Compound & Space group & Functional & Result \\
\hline
CN$_{2}$Nd$_{2}$O$_{2}$ & P-3m1, no. 164 & r²SCAN & mean Bader basin volume (Nd) 17.3 Å³; mean Bader basin volume (C) 8.2 Å³; mean Bader basin volume (O) 14.6 Å³; mean Bader basin volume (N) 19.0 Å³ \\
Nb$_{2}$PtRuSn$_{2}$ & I-42d, no. 122 & r²SCAN & mean Bader charge (Nb) 1.31 e; mean Bader charge (Ru) -1.31 e; mean Bader charge (Pt) -1.75 e; mean Bader charge (Sn) 0.23 e \\
CaLaAu4Zn2 & P4/mmm & r²SCAN & calculated band gap with spin-orbit coupling 0.00 eV \\
Rb2SrPbF6 & Fm-3m & r²SCAN & electrons per atom (filled shells, Rb 4p) 6.0; band centre from the valence band top (filled shells, Rb 4p) -9.92 eV; electrons per atom (filled shells, Pb 6s) 1.9; band centre from the valence band top (filled shells, Pb 6s) -4.41 eV; electrons per atom (filled shells, Pb 6p) 0.7; band centre from the valence band top (filled shells, Pb 6p) -3.62 eV \\
F$_{4}$PbPd & I4/mcm, no. 140 & r²SCAN & mean Bader basin volume (Pb) 20.4 Å³; mean Bader basin volume (Pd) 17.6 Å³; mean Bader basin volume (F) 13.8 Å³ \\
V3Ni2Rh3 & Pmmm & r²SCAN & log moment slope with log volume 16.4; hydrostatic bulk modulus 237 GPa \\
Cr$_{2}$S$_{4}$Ti & C2/m, no. 12 & r²SCAN & field gradient Vzz (Cr) -0.83 ×10²¹ V/m²; field gradient's asymmetry (Cr) 0.05; quadrupole coupling size (Cr) 3.00 MHz; highest NQR line (Cr) 1.50 MHz; field gradient Vzz (Ti) -2.69 ×10²¹ V/m²; field gradient's asymmetry (Ti) 0.73 \\
Al$_{2}$Au$_{8}$Zn & P-1, no. 2 & r²SCAN & resistivity times mean free path along worst axis 19.2 ×10⁻¹⁶ Ω m² \\